## CeCuMgS3 (P21/m)
r²SCAN results
mean Bader effective charge QB of Ce: 1.86 e
mean Bader effective charge QB of Cu: 0.40 e
mean Bader effective charge QB of Mg: 1.71 e
mean Bader effective charge QB of S: -1.32 e

## TaMoCo4 (F-43m)
r²SCAN results
reflectance at 450 nm: 58 %
reflectance at 550 nm: 58 %
reflectance at 633 nm: 59 %
reflectance at 650 nm: 59 %